formula  space group  system  functional  remark  result  expt.
monoclinic Ga₇P₆As  #8  germanium substitutional on gallium (site 2 of 4), site fraction 1/14  PBE  -  a-axis lattice constant 6.798 Å; lattice constant b 27.51 Å; lattice parameter c 3.942 Å; mean dopant-site bond length (CN = 4) 2.437 Å; atomic volume change ΔΩ/Ω0 1.139 %  -
Ba3SrS6  Imm2  -  r²SCAN  doubtful: the cell and its end members may not have kept one structure  excess enthalpy over a mechanical mixture of I41md Ba₂S₃ and I41md Sr₂S₃ 4.276 meV per atom  -
rhombohedral La₂FeAlO₆ (lanthanum iron aluminum oxide)  #148  neutral iron-site vacancy, 40-atom simulation cell, with respect to the elemental phases  PBEsol  doubtful  formation energy 3.18 eV  -
trigonal La₃YO₆ (lanthanum yttrium oxide)  #156  neutral oxygen-site vacancy (site 4 of 6), 30-atom simulation cell  rSCAN  -  computed widest DOS gap near the Fermi level EF 3.251 eV; computed electronic gap between occupied and empty levels 0.962 eV  -
In3GaP2As2  Amm2  neutral As-on-In antisite (site 1 of 2), 32-atom cell  PBEsol  -  net spin magnetic moment per cell 0.098 μ_B; maximum spin magnetic moment on a single atom 0.013 μ_B  -
LiNbO3-type MgSiO₃ (112̄0) surface  -  d_slab = 9.8 Å  HSE06  -  computed VBM–CBM gap 5.05 eV  bulk MgSiO3 (enstatite, Pbca): band gap = 8.8 eV (300 K, normal-incidence specular reflectance)
HfZrTi6O16  Pmmm  -  PBEsol  -  harmonic mean of the directional hole effective masses 2.345 m₀  -
rhombohedral BaTaO₃ (barium tantalum oxide)  #166  -  SevenNet-l3i5 (machine-learned potential)  -  volume 14.1 Å³ per atom  -